DFT results

Mo3OsTa4(112) surface (Pmmm, orthorhombic) was studied in DFT (r2SCAN), where its surface energy σ equals 3.04 J/m2.
Within DFT (r2SCAN), GeN7Sc7(001) surface (P4/mmm, tetragonal) is found to have a surface energy σ of 0.01 J/m2.
Within r2SCAN+rVV10, CaCs4H4S(120) surface (I4/m, tetragonal) is found to have a surface energy σ of 0.26 J/m2.
Be3N4W(101) surface (I-42m, tetragonal) was studied in DFT (r2SCAN), where its surface energy σ equals 1.75 J/m2.
Within DFT (r2SCAN), Cd5GeMg12Se30Zn12(111) surface (Cm, monoclinic) is found to have a surface energy σ of 0.49 J/m2.
Within DFT (r2SCAN), the (211) surface of Nb5Ru3 (Im-3m) is found to have a surface energy σ of 2.61 J/m2.
The (20-1) surface of Na2Zr7N10 (C2/m) was studied in DFT (r2SCAN), where its surface energy σ equals 1.24 J/m2.
AsB4P3(331) surface (P-43m, cubic) was studied in r2SCAN+rVV10 (remark: may be polar), where its surface energy σ equals 2.43 J/m2.
Within DFT (r2SCAN), Ba13O48Ta16(10-10) surface (P-6m2, hexagonal) is found to have a surface energy σ of 0.90 J/m2.
Within DFT (r2SCAN), Ag2BeSiTe4(110) surface (I-4, tetragonal) is found to have a surface energy σ of 0.42 J/m2.
Within DFT (PBEsol), MgO4Sc2(311) surface (Fd-3m, cubic) is found to have a surface energy σ of 1.52 J/m2.
Within r2SCAN+rVV10, the (22-1) surface of Rb3BiO (Cm) (remark: may be polar) is found to have a surface energy σ of 0.33 J/m2.